[DFT-LDA] polar orthorhombic Hf0.5Zr0.5O2 (space group Pca2_1) with 3.12% of the cations replaced by Al and 3.12% by Ta, fully relaxed, one Hf15Zr15AlTaO64 SQS, uniform switching through the tetragonal P4_2/nmc structure (remark: the same calculation in r2SCAN+rVV10 missed its lab check; real films switch at far lower fields): intrinsic Ec from the steepest slope of the path (forward) = 12.5 MV/cm, Ec,int from the path's maximum slope, backward direction = 12.4 MV/cm
[r²SCAN+rVV10] unsupported (100) nanosheet comprising 6 cationic layers of antipolar Pbca-Hf0.5Zr0.5O2, indices in the a, b, c = 10.0, 5.2, 5.1 Å setting, Hf/Zr alternating plane by plane, adsorbate-free (remark: not checked against measurements; the k-mesh can miss a band edge): mean IE of the two faces = 7.40 eV, EA (average of both surfaces) = 3.26 eV, calculated E_gap (counting any surface states) = 4.1 eV
[RPBE//rev-vdW-DF2] the reaction WO2I* → WOI* + O* on Si-terminated tetragonal WSi2(112) (remark: this method puts whole depositions too far uphill; the surface itself rearranges): reaction energy at infinite separation of the adsorbed species = 0.15 eV
[CCSD(T)//ωB97X-D3(BJ)] gaseous HfH3Cl, name: chlorotrihydridohafnium (remark: not checked against measurements): vertical ionisation energy (VIE) = 11.18 eV, IP_ad (cation rearranges during geometry optimization) = 9.02 eV, EA_vert = 0.43 eV, EA_ad = 0.67 eV, VDE (anion) = 1.14 eV
[HSE06 on r²SCAN geometries] a-InGaZnO (In:Ga:Zn = 2:2:1), O atom (bonded to 3 In at 2.07 to 2.12 Å), pristine structure from quench run 2 (remark: such values missed their lab check; a learned potential made the glass): C_Q (e²qQ/h) of ¹⁷O = 2.86 MHz
[transition-state theory on r²SCAN+rVV10] amorphous Al2O3 with 7.2×10¹⁴ OH/cm², W(CO)6 adsorbed, lateral cell area: 1.11 nm² (remark: not checked against measurements; includes a surface proton's move; one patch of a glass that a learned potential made; the slab has a lower form): Arrhenius parameter Ea of molecular desorption at 250 °C = 0.69 eV, log10(A_des / s⁻¹) for molecular desorption at 250 °C = 17.3, 150 °C rate constant for desorption as the intact molecule, as log10(k/s⁻¹) = 9.0, 250 °C rate constant for desorption as the intact molecule, as log10(k/s⁻¹) = 10.6, 350 °C rate constant for desorption as the intact molecule, as log10(k/s⁻¹) = 11.7, 450 °C rate constant for desorption as the intact molecule, as log10(k/s⁻¹) = 12.4
[rev-vdW-DF2] reaction MoO2Br2* + SiH3* → MoO2Br* + SiH3Br* on Si-terminated hexagonal MoSi2(10-11) (remark: this method missed its lab check): barrier height from the separately adsorbed reactants = 1.47 eV
[B3LYP-D4/C-PCM] third intermediate in the aqueous cleavage of the Si-N bond of SiF3-N(SiH3)2 (a cluster model of silicon nitride) by water (helped by H2PO4⁻), 3 further explicit waters, etchant at 1 mol/L, associative path; at this point: adduct: Si–N_LG distance (LG: leaving group) = 1.756 Å, internuclear separation R(Si–O) of the new bond = 1.665 Å, angle between the newly bound group and the leaving group at the reaction center = 123 degrees